Calculated properties

Formula  System  Theory  Remark  ¹¹⁵In quadrupolar coupling constant C_Q [MHz]
InGaZnO4 with an amorphous structure  In atom (bonded to 5 O; 2.68 Å from the defect) at interstitial H (charge -1; as a hydroxyl; nearest metals Zn at 2.4 Å, Ga at 2.4 Å, Zn at 2.5 Å, In at 2.7 Å and In at 2.8 Å)  HSE06 on r2SCAN geometries  such values missed their lab check, which had only other elements; a learned potential made the glass; metals trap two of the electrons, and in HSE06 such forms are almost never as stable as charge +1  -349